DFT results

| Compound | Case | Theory | Remark | Result |
|---|---|---|---|---|
| titanium-doped Hf0.5Zr0.5O2 in the polar Pca2_1 phase, Ti on 18.8% of cation sites | zero external stress, one special quasi-random Hf13Zr13Ti6O64 cell, domain-wall-free switching with interchange of the spacer and polar layers | HSE06 on r²SCAN+rVV10 geometries | - | theoretical band gap (at the transition state) 4.87 eV |
| w-AlN:Gd with Gd at 16.7% of cation sites | fully relaxed, single Al40Gd8N48 SQS | HSE06 on r²SCAN+rVV10 geometries | this method missed its lab check; 4f levels left out | theoretical band gap (counting any defect levels) 4.45 eV |
| polar orthorhombic (Pca21) Hf0.5Zr0.5O2 with Ta on 6.25% of the cation sites and N on 3.12% of the anion sites | stress-free, one quasi-random Hf15Zr15Ta2O62N2 cell | DFT-HSE06 | not checked against measurements | theoretical band gap (counting any defect levels) 5.00 eV |
| monoclinic (P21/c) ZrO2 with Al on 12.5% of the cation sites and compensating vacancies on 3.12% of the O sites, with the dopants filling adjacent cation planes in turn, normal to the polar phase's b axis | stress-free, Zr28Al4O62 cell | DFT-HSE06 | not checked against measurements | theoretical band gap (counting any defect levels) 5.43 eV |
| tetragonal (P42/nmc) ZrO2 with Sc on 3.12% of the cation sites and F on 1.56% of the anion sites | stress-free, one quasi-random Zr31ScO63F cell | DFT-HSE06 | not checked against measurements | theoretical band gap (counting any defect levels) 5.73 eV |
| zinc-blende-type Zn0.67Mg0.33O alloyed with Sr at a cation fraction of 8.33% | fully relaxed, single Zn28Mg16Sr4O48 SQS | HSE06 on r²SCAN+rVV10 geometries | this method missed its lab check | theoretical band gap (counting any defect levels) 3.31 eV |
| rock-salt Al0.67Sc0.33N with 6.25% of the cations replaced by Zn and 2.08% of the N atoms removed for charge neutrality | fully relaxed, single Al29Sc16Zn3N47 SQS | DFT (LDA) | the same calculation in HSE06 missed its lab check | theoretical band gap (counting any defect levels) 0.85 eV |
| AlN (wurtzite), La content 25% of all cation sites, adjacent basal planes filled in turn by La | mechanically free, Al36La12N48 cell, lowest of the unconstrained pathways found for reversing the polarization of 48 formula units | HSE06 on r²SCAN+rVV10 geometries | - | theoretical band gap (at the transition state) 2.45 eV |
| w-GaN:La with La at 16.7% of cation sites | (0001) film, +3% biaxial strain, one Ga40La8N48 SQS, lowest-barrier unconstrained switching path found, 48 f.u. | HSE06 on r²SCAN+rVV10 geometries | - | theoretical band gap (at the transition state) 2.24 eV |
| tetragonal (P42/nmc) Hf0.5Zr0.5O2 with Ge on 6.25% of the cation sites | clamped to the polar phase's (001) plane at -3% biaxial strain, in its own lowest orientation, one quasi-random Hf15Zr15Ge2O64 cell | HSE06 on r²SCAN+rVV10 geometries | not checked against measurements; the tetragonal cell is distorted, and is tetragonal only on average | theoretical band gap (counting any defect levels) 5.87 eV |
| Gd,Ge-codoped polar orthorhombic (Pca2_1) Hf0.5Zr0.5O2 with Gd on 12.5% and Ge on 6.25% of the cation sites and compensating vacancies on 3.12% of the O sites | fully relaxed, single Hf13Zr13Gd4Ge2O62 SQS | r²SCAN+rVV10 | not checked against measurements; 4f levels left out | theoretical band gap (counting any defect levels) 4.11 eV |
| NaCl-type MgO–BeO superlattice with (111) orientation | bilayer period of 4 + 2 cation planes, mechanically free, symmetry P1 | DD-PBE0 on r²SCAN+rVV10 geometries | not checked against measurements; the rock-salt cell is partly reconstructed; functionals give different space groups | theoretical band gap 7.51 eV |